Computed values

Crystal  System  Theory  Remark  Result
α-cristobalite SiO2(101) with 4.9 single Si-OH groups per nm²  etch step (*CH2)2(*O)SiF + CH3F(g) → (*CH2)(*O)SiF2 + *CH2(CH3) (CH3F breaking the Si-C back bond; CH2 in place of two of the site's O neighbours), lateral cell area of 1.63 nm²  RPBE//r²SCAN+rVV10  r2SCAN+rVV10 missed its lab check on barriers  ΔE‡ relative to the adsorbed state 3.79 eV; ETS relative to the separated reactants 3.67 eV; reverse barrier 1.53 eV
(2×1)-reconstructed Si(001) slab with the remaining surface sites capped by Cl atoms  reaction GeH3Cl(g) → GeH3* + Cl* (dissociative adsorption) at the two atoms of one dimer (bare Si and bare Si), periodic cell with a 2.36 nm² cross section  r²SCAN+rVV10  this method missed its lab check on barriers  transition-state energy above the adsorbed reactants 0.15 eV; energy of the transition state with respect to the infinitely separated reactants -0.73 eV; reverse barrier 2.10 eV